We ran DFT-HSE06 on Ba2CaTe3 (P-3m1, #164) (remark: doubtful: it includes the strain energy of another functional's geometry) and found that its energy of formation is -1.96 eV per atom.
When In2AlSb3 (Cm, #8) is calculated with DFT-PBEsol (remark: without LO-TO splitting), the top optical phonon is 224 cm⁻¹.
When Ca3SSe2 (Immm) is calculated with DFT-r2SCAN, the bulk modulus is 55 GPa.
We ran MACE-MPA-0 (machine-learned potential) on BaGa2As2O7 (R32, #155) and found that its volume is 18.3 Å³ per atom.
When TaMoCo6 (P4/mmm, #123) is calculated with DFT-r2SCAN, the resistivity at 300 K is 14.9 μΩ cm.
We ran r²SCAN+D3(BJ) on SiTe2 (silicon ditelluride) (Ibam, #72) ((001) in-plane biaxial strain of +1.5%) and found that its lattice constant a is 6.875 Å, its lattice constant b is 9.698 Å, its lattice constant c is 6.432 Å, its density is 4.388 g/cm³, its mean distance to the nearest neighbour is 2.523 Å and its shortest distance from Si to its first shell of neighbours is 2.523 Å. Experimentally, unstrained SiTe2 (phase not stated) has a density of 4.39 g/cm³.
When HfSeH2 (R3m, #160) is calculated with DFT (LDA) (remark: doubtful: the gap is so narrow that the bands may be inverted), the hole mass (harmonic mean over directions) is 0.048 m_e.
We ran DFT-HSE06 on Ti3Mo2Si2C7 (R3m) (-1.5% biaxial strain in the (0001) plane) and found that its energy relative to the unstrained cell is 6.836 meV/atom and its mean in-plane stress, positive in tension is -6.301 GPa.
We ran r²SCAN+D3(BJ)-ATM on Ca2In4SO7 (R3m, #160) (remark: doubtful: it includes the strain energy of another functional's geometry) and found that its energy of formation is -2.11 eV per atom.
When Zn6TiO8 (Fm-3m) (-0.75% uniaxial strain along [111]) is calculated with DFT-HSE06, the theoretical band gap is 3.31 eV.
When InGa2Al2N5 (Imm2, #44) is calculated with DFT-r2SCAN (remark: without LO-TO splitting), the top optical phonon is 768 cm⁻¹.
When Ga8Sb7As (F-43m, #216) is calculated with PET-MAD-S 1.6+D3(BJ) (machine-learned potential), the volume is 27.7 Å³ per atom.
We ran PET-OMat-S (machine-learned potential) on GeC (germanium carbide) (R-3m, #166) ((0001) in-plane biaxial strain of -1.5%) and found that its energy relative to the unstrained cell is 7.726 meV/atom and its mean in-plane stress, positive in tension is -6.790 GPa.
We ran OFR2 on V4GaSnC2 (P-6m2, #187) and found that its density of states within about 0.2 eV of the Fermi level is 0.624 states/eV per atom.
We ran DFT-r2SCAN on Ta3Rh5 (Cmmm, #65) ((001) in-plane biaxial strain of +0.8%) and found that its lattice constant a is 7.623 Å, its lattice constant b is 8.185 Å, its lattice constant c is 3.918 Å, its density is 14.36 g/cm³, its mean distance to the nearest neighbour is 2.668 Å and its shortest distance from Rh to its first shell of neighbours is 2.638 Å.
When MoAuAl (I4mm, #107) is calculated with DFT-HSE06, the density of states within about 0.2 eV of the Fermi level is 0.375 states/eV per atom and the mean Fermi velocity is 5.020 10⁵ m/s.
We ran DFT-PBEsol on Ga4B2As3Sb3 (P3m1) (+0.5% biaxial strain in the (0001) plane) and found that its lowest optical phonon at the zone centre (negative if imaginary) is 31.19 cm⁻¹.
When Sc6YBiO12 (R-3, #148) is calculated with DFT-HSE06, the energy of formation is -3.27 eV per atom.
We ran DFT-HSE06 on LiLuNiSn (F-43m) (-1% biaxial strain in the (001) plane) and found that its density is 9.061 g/cm³, its mean distance to the nearest neighbour is 2.776 Å, its shortest distance from Sn to its first shell of neighbours is 2.776 Å, its longest distance from Sn to its first shell of neighbours is 2.776 Å and its strain normal to the (001) plane is 0.717 %.
We ran DFT-PBEsol on GaB2N2P (I-4m2, #119) ((001) in-plane biaxial strain of +1.2%) and found that its energy relative to the unstrained cell is 3.218 meV/atom and its mean in-plane stress, positive in tension is 4.585 GPa.
When Mg5PdSn (P4/mmm, #123) is calculated with DFT-PBEsol, the elastic constant C33 is 81.27 GPa, the elastic constant C44 is 38.06 GPa, the Poisson's ratio (Hill average) is 0.251, the longitudinal speed of sound in a polycrystal is 4.990 km/s, the transverse speed of sound in a polycrystal is 2.876 km/s and the elastic Debye temperature is 344.9 K.
We ran evGW0@r²SCAN on alpha-lithium oxide and found that its theoretical band gap is 7.83 eV. Experimentally, Li2O (Fm-3m) has a band gap of 8.0 eV (single crystal).
We ran PET-OMat-S (machine-learned potential) on ScYS3 (R3c, #161) and found that its energy of formation is -1.98 eV per atom.
When Cs2NaInH6 (Fm-3m, #225) is calculated with GW (G0W0@HSE06), the theoretical smallest direct gap is 3.851 eV.
We ran SG4 on ZrTa5Pt2 (P-4m2, #115) and found that its density of states within about 0.2 eV of the Fermi level is 0.721 states/eV per atom.
When TiMoGe2Si2 (C2, #5) is calculated with DFT (LDA) (remark: doubtful: it includes the strain energy of another functional's geometry), the energy of formation is -0.44 eV per atom.
We ran PBEsol+SOC on RhPt3 (Pmmm) and found that its theoretical band gap is 0.00 eV.
We ran DFT-HSE06 on Na2AgCl3 (Immm) (+2% biaxial strain in the (001) plane) and found that its volume is 22.9 Å³ per atom.
We ran DFT-PBEsol on C40 chromium disilicide (P6_222, #180) (biaxially strained by -3% in the (0001) plane, cell otherwise fixed) and found that its lowest optical phonon at the zone centre (negative if imaginary) is 212.7 cm⁻¹.
We ran OFR2 on Pb4SnS4Se (R-3m, #166) and found that its volume is 26.0 Å³ per atom.
When Hf2ZrTiN4 (P3m1, #156) is calculated with PET-OMAD-S (machine-learned potential), the shear modulus (Hill average) is 145.3 GPa, the Young's modulus (Hill average) is 364.6 GPa, the elastic constant C11 is 455.7 GPa, the elastic constant C12 is 157.9 GPa, the elastic constant C13 is 126.8 GPa and the elastic constant C33 is 497.5 GPa.
We ran mBEEF on Cd2Zn2S3Te (P3m1, #156) (remark: doubtful: the gap is so narrow that the bands may be crossed or inverted) and found that its theoretical smallest direct gap is 0.143 eV.